crystal, space group, system, functional, e²qQ/h of ²⁷Al [MHz], spin-up minus spin-down electron count in the atom's Voronoi cell [electrons]
AlN (aluminum nitride), -, "Y incorporated on the Al sublattice paired with a N interstitial, charge +2, spin 1/2, about C1 symmetry, nucleus: Al with 5 N at 1.86 to 2.14 Å and 2 Al at 2.61 to 2.62 Å, 1.88 Å from the atom with the most spin", PBEsol on HSE06 geometries, 10.2, 0.013
α-alumina, R-3c, "interstitial Ir, charge +2, spin 1/2, about Ci symmetry, nucleus: Al with 6 O at 1.81 to 1.99 Å, 3.75 Å from the atom with the most spin, mean of 2 alike", DD-PBE0 on HSE06 geometries, -4.97, 0.004